Simulation summary

adsorbate-free Ge(100) with buckled Ge-Ge dimers in a p(2×2) arrangement, O atom (in CO; bonded to C) of reacted Mo(CO)6 (split into C5MoO5 (on Ge) and CO (on Ge)), coverage 0.78 per nm²; r²SCAN+rVV10 (remark: other products may be lower); length of the O–C bond 1.14 Å; z coordinate relative to the highest non-hydrogen atom of the slab without adsorbate 2.0 Å
pristine Mo(110), O atom (bonded to C, and to 2 Mo of the surface) of intact adsorbed CO, coverage 0.89 per nm²; r²SCAN+rVV10; length of the O–C bond 1.27 Å; minimum O–Mo bond distance to the substrate 2.29 Å; longest O–Mo bond length to the surface 2.37 Å; z coordinate relative to the highest non-hydrogen atom of the slab without adsorbate 1.9 Å
bare a-InGaZnO4, O atom (in C5HF6O2; bonded to C, and to In of the surface) of reacted hexafluoroacetylacetone (enol) (split into C5HF6O2 (on In and Zn) and H (on O)), coverage 0.86 per nm²; r²SCAN+rVV10 (remark: one small patch, and a learned potential made the glass; other products may be lower); length of the O–C bond 1.25 Å; bond length between adsorbate O and surface In 2.30 Å; z coordinate relative to the highest non-hydrogen atom of the slab without adsorbate 0.0 Å
hydrogen-passivated Si(100)-2×1 surface with a single H on every dimer atom, O atom (in C4H10AlO; bonded to C and Al) of the adsorbed product of the step Si-H* + AlMe2(OiPr) → Si-AlMe(OiPr)* + CH4, coverage 0.85 per nm²; r²SCAN+rVV10 (remark: the product may have lower forms); length of the O–C bond 1.42 Å; length of the O–Al bond 1.69 Å; z coordinate relative to the highest non-hydrogen atom of the slab without adsorbate 3.5 Å
clean α-Al2O3(0001) surface, O atom (bonded to C, and to Al of the surface; one of 3 alike) of intact adsorbed W(CO)6, coverage 0.73 per nm²; r²SCAN+rVV10; length of the O–C bond 1.15 Å; bond length between adsorbate O and surface Al 2.11 Å; z coordinate relative to the highest non-hydrogen atom of the slab without adsorbate 2.2 Å
gaseous tetraethoxozirconium (Zr(OEt)4), O atom (bonded to C and Zr; one of 4 alike), isolated molecule; r²SCAN+rVV10; length of the O–C bond 1.40 Å; length of the O–Zr bond 1.94 Å
low-cristobalite SiO2(101) covered with OCH3 at an areal density of 4.9 nm⁻², surface O atom (bonded to C and Si; 0.8 Å below the surface's top heavy atom; one of 4 alike); r²SCAN+rVV10; length of the O–C bond 1.43 Å; length of the O–Si bond 1.62 Å
(001)-oriented anatase TiO2 after surface hydroxylation (4.7 × 10¹⁴ terminal OH groups/cm²), O atom (in C6H15O3Ti; bonded to C and Ti) of the adsorbed product of the step O-Ti(OiPr)3* + H2O → O-Ti(OH)(OiPr)2* + iPrOH (earlier: Ti(OiPr)4 binds at O-H and loses OiPr as iPrOH), coverage 0.78 per nm²; r²SCAN+rVV10 (remark: the real surface's full reconstruction is left out; the product may have lower forms); length of the O–C bond 1.42 Å; length of the O–Ti bond 1.76 Å; z coordinate relative to the highest non-hydrogen atom of the slab without adsorbate 2.1 Å
bare RuAl(110), O atom (in CO; bonded to C) of reacted Cr(CO)6 (split into C5CrO5 (on Al and Ru) and CO (on Al and Ru)), coverage 1.00 per nm²; r²SCAN+rVV10 (remark: other products may be lower); length of the O–C bond 1.18 Å; z coordinate relative to the highest non-hydrogen atom of the slab without adsorbate 2.6 Å
(2×2)-O/Ru(0001) (0.25 ML, hcp hollow), O atom (in C5CrO5; bonded to C, and to Ru of the surface; one of 2 alike) of reacted Cr(CO)6 (split into C5CrO5 (on Ru) and CO (on Ru)), coverage 0.99 per nm²; r²SCAN+rVV10 (remark: other products may be lower); length of the O–C bond 1.23 Å; bond length between adsorbate O and surface Ru 2.12 Å; z coordinate relative to the highest non-hydrogen atom of the slab without adsorbate 0.9 Å
4H-SiC in P63mc, Ga on Si's site next to interstitial O, 4H polytype, charge +1, Cs symmetry; r2SCAN; oxygen–carbon bond distance in the defect center 1.307 Å; total magnetic moment (spin contribution) 0 Bohr magnetons
Si0.5Ge0.5(100), with OH on each dimer's Si and H on its Ge, on alternate sides of the row, O atom (in CO2; bonded to C, and to Si of the surface) of reacted CO2 (inserted into a surface Ge-Si bond), coverage 0.82 per nm²; r²SCAN+rVV10 (remark: one random arrangement of the alloy; other products may be lower); length of the O–C bond 1.35 Å; bond length between adsorbate O and surface Si 1.68 Å; z coordinate relative to the highest non-hydrogen atom of the slab without adsorbate -0.4 Å
AlN(0001) with NH2 (θ = 3/4) and NH3 (θ = 1/4) coadsorbed on separate top-layer Al atoms, O atom (in CHO2, which has no bond to the surface; bonded to C; accepting 2 H bonds from N; one of 2 alike) of reacted HCOOH (split into CHO2 (with no bond to the surface) and H (on N)), coverage 1.00 per nm²; r²SCAN+rVV10 (remark: the slab has an unscreened polarization field; other products may be lower); length of the O–C bond 1.24 Å; min. accepted H-bond length (H···A, donor N) 2.02 Å; z coordinate relative to the highest non-hydrogen atom of the slab without adsorbate 2.3 Å
amorphous Si3N4 with NH2 and NH surface densities of 4.3 and 4.3 nm⁻², respectively, O atom (in C2F3O2; bonded to C, and to Si of the surface) of reacted CF3COOH (split into C2F3O2 (on Si) and H (on N)), coverage 0.86 per nm²; r²SCAN+rVV10 (remark: one small patch, and a learned potential made the glass; the surface is metastable, as it has a lower form; other products may be lower); length of the O–C bond 1.31 Å; bond length between adsorbate O and surface Si 1.73 Å; z coordinate relative to the highest non-hydrogen atom of the slab without adsorbate 0.0 Å